formula	space group	theory	remark	top zone-centre optical mode [cm^-1]
monoclinic TaCs2F2Br4	C2/m, monoclinic	DFT-PBEsol	without LO-TO splitting	589